First-principles data

DD-PBE0 on HSE06 geometries gives the antimony–vacancy pair (SbGe–VGe) in α-germanium (at the measured lattice, charge 0, spin 1/2, about Cs symmetry, nucleus: Ge with 3 Ge at 2.47 Å, with the most spin) (remark: the isotropic part lacks core polarization) an isotropic ⁷³Ge hyperfine coupling a of -139 MHz and an axial ⁷³Ge hyperfine coupling b (A∥ = a + 2b) of -16.3 MHz.
PBEsol on HSE06 geometries gives the antimony-vacancy pair (SbGe–VGe) in rutile germanium(IV) oxide (charge -2, spin 1/2, about C1 symmetry, nucleus: Ge with 6 O at 1.87 to 1.94 Å, 3.27 Å from the atom with the most spin) (remark: the isotropic part lacks core polarization) an isotropic ⁷³Ge hyperfine coupling a of 1.71 MHz and an axial ⁷³Ge hyperfine coupling b (A∥ = a + 2b) of -0.06 MHz.